{"compound": "reaction TiH(N(CH3)2)2Cl* + H* → Ti(N(CH3)2)2Cl* + H2* on Al-terminated Al3Ti(110)", "method": "rev-vdW-DF2", "remark": "the saddle is only one stage's, and another may be higher; DFT didn't follow the whole path", "length of the breaking Ti-H bond in the transition state [Å]": 1.83, "H–H separation in the transition state for the incipient bond [Å]": 1.13, "abs(ν_imag) at the TS, rigid slab [1/cm]": 772, "net QTAIM charge on the adsorbate in the transition state [e]": -1.58, "E_ZPE(TS) − E_ZPE(IS) [eV]": -0.03}